Computed values

Calculations on the etch step (*Si)SiH3 → *SiH + SiH2(g) (SiH2 leaving; once the site has reacted with 2 H2) on Si₀.₅Ge₀.₅(100)(2×1) with two H per dimer (one on each atom) (at the Si that starts bonded to H at 1.48, H at 1.48, H at 1.49 and Si at 2.35 Å, whose 1.48 Å bond breaks, whose 2.35 Å bond breaks, 1.22 nm² cell) with r2SCAN+rVV10 (remark: may include the relief of strain in an etched pit; one random arrangement of the alloy) yield a ΔZPE (separated products minus reactants) of -0.17 eV.

Calculations on the ligand transfer F* + TiCl4 → Cl* + TiFCl3, which hands Cl to a top Y atom (originally bonded to 3 O and 3 F) on fluorine-terminated bixbyite-type Y₂O₃(111) with a F surface density of 3.1 nm⁻² (1.94 nm² cell) with r2SCAN+rVV10 (remark: the ligand ends on another atom) yield a zero-point energy correction to the reaction energy, from separated reactants to separated products of 0.01 eV.

Calculations on the etch step H(g) → H (on its neighbour Ge), with the surface's Ge-Ge parted (the first reaction of H• near the Ge-Ge chain bond of (*Ge)(*GeF)2GeF) on Ge(110) covered by 1 ML F (one per top Ge atom) (1.36 nm² cell) with r2SCAN+rVV10 yield a change in zero-point energy from the separated reactants to the product of 0.19 eV.